PdGe$_4$ (P3$_1$21) / optB88-vdW / calculated energy gap: 0.00 eV
RhInCu2 (Pmm2) / MS-B86bl / calculated energy gap: 0.00 eV
PbCd$_4$Se$_5$ (Imm2), [001] axis strained uniaxially by -4.5% / HSE12 / calculated energy gap: 2.18 eV
MnFePtNi$_5$ (Amm2), [100] axis strained uniaxially by +3% / DFT (PBEsol) / calculated energy gap: 0.00 eV
27H-SiC (P3m1), +0.5% biaxial strain in the (0001) plane / HSE06 hybrid DFT / calculated energy gap: 2.86 eV [measured: unstrained SiC (α, P63mc): band gap = 3.03 eV (0 K, indirect)]
Rh$_2$CoPb (I4/mmm), +3% shear deformation between [001] and [100] / DFT (PBEsol) / calculated energy gap: 0.00 eV
VMo$_2$PtSe$_8$ (P2/m) / BEEF-vdW / calculated energy gap: 0.00 eV
TaAgGa$_2$ (P4/mmm), with the lattice vectors of TaCuGa$_2$ / HSE06 hybrid DFT / calculated energy gap: 0.00 eV